According to LDA, SnWO5 in Amm2 has a lowest optical phonon at the zone centre (negative if imaginary) of -88.89 cm⁻¹. At the PBEsol level, Cs2Al2SeS3 in Pm shows a shear modulus (Hill average) of 5.52 GPa, a Young's modulus (Hill average) of 14.70 GPa, a highest zone-centre vibration of the computed cell of 505.7 cm⁻¹, an energy of mixing from CsAlS2 and CsAlSe2 in the Ama2 structure of -3.142 meV/atom, a Poisson's ratio (Hill average) of 0.332 and a longitudinal speed of sound in a polycrystal of 2.700 km/s. At the r²SCAN level, Ga2STe2 in Cm shows a calculated band gap of 1.85 eV. According to TPSS, Al4AsSb3 in P-4m2 has a hole mass (harmonic mean over directions) of 0.201 m_e.